DFT results

Compound & System & Theory & Remark & Result \\
\hline
bare α-Al2O3(0001) & surface Al atom (bonded to 5 O; 0.7 Å below the adsorbate-free surface's top heavy atom) beside reacted InMe3 (split into CH3In (on O) and 2 × CH3 (on Al)), coverage 0.73 per nm² & r2SCAN ΔSCF on r2SCAN+rVV10 geometries & its lab check passed, but had no case like this; its calibration, in a metal, may not carry over; other products may be lower & Al 2p3/2 core-electron binding energy (CEBE) from the adsorbate-free substrate's vacuum level on a scale anchored to one measured line 78.54 eV \\
clean (111) surface of aluminum & surface Al atom (bonded to 6 Al, and to N of the adsorbate; 0.3 Å above the adsorbate-free surface's top heavy atom) beside the adsorbed product of the step SiMe3* → SiMe2* + Me* (earlier: SiMe3(NMe2) dissociates at its bond to NMe2), 0.91 nm⁻² coverage & RPBE ΔSCF on r2SCAN+rVV10 geometries & its lab check passed, but had no case like this; the product may have lower forms & Al 2p3/2 core-electron binding energy (CEBE) from EF on a scale anchored to one measured line 72.99 eV; Al 2p3/2 relative binding energy (substrate line set to zero) 0.34 eV \\